First-principles data

## V2CrRh5 in Cm
PET-OMat-S (machine-learned potential) results
polycrystalline transverse sound velocity: 3.155 km s⁻¹
ΘD (elastic): 439.0 K